{"formula": "near-interfacial V_O center in the SiO2 (amorphous)/β-Ga2O3(-201) stack", "case": "1.0 Å inside β-phase Ga2O3 from interface #1", "xc": "TASK", "remark": "one site in one model; a metastable level in HSE06; a nearby site is lower; a lower state of another sort isn't counted; the same calculation in HSE06 missed its lab check", "transition level above valence band of β-Ga2O3 (+2/+1) [eV]": 1.73}